{"formula": "Rh3CuAl4", "sg": "#47", "case": "neutral Al antisite on the Cu site (Al_{Cu}), 32-site supercell", "xc": "PBEsol", "density of states within about 0.4 eV of the Fermi level [states/eV per atom]": 0.312}
{"formula": "NbTi5Si6", "sg": "#71", "case": "Si-site As (As_{Si}) (site 1 of 3), 1/12 substitution", "xc": "optB88-vdW", "density of states within about 0.4 eV of the Fermi level [states/eV per atom]": 0.603}
{"formula": "ReCl2Br2", "sg": "#71", "case": "neutral Cl antisite on the Br site (Cl_{Br}) (site 1 of 2), 30-atom supercell, referenced to the pure elements", "xc": "HSE06+D3(BJ)", "remark": "doubtful: it includes the strain energy of another functional's geometry", "formation energy [eV]": -0.16}
{"formula": "Mg4IrRhGe2", "sg": "P-6m2", "case": "(11-20) surface, 10.7 Å film", "xc": "r2SCAN", "density of states within about 0.2 eV of the Fermi level [states/eV per atom]": 0.424}